DFT results

Within PBEsol, the band of the Si-O stretch of O bonded to Hf and Si (one mode per cell) at the reacting site after the step Hf-O-H* + Ti(OMe)4 → Hf-O-Ti(OMe)3* + MeOH (earlier: HfCl4 binds at O-H and loses Cl as HCl, then H2O replaces the grafted group's Cl with OH, releasing HCl (three times)) on Q³ α-cristobalite SiO2(101) surface (4.9 SiOH nm⁻²) (1.6 nm² cell) (remark: not checked against measurements; the product may have lower forms; rough, from few k-points) is found to have an infrared intensity (per cell, summed over both in-plane directions) of 230 km/mol.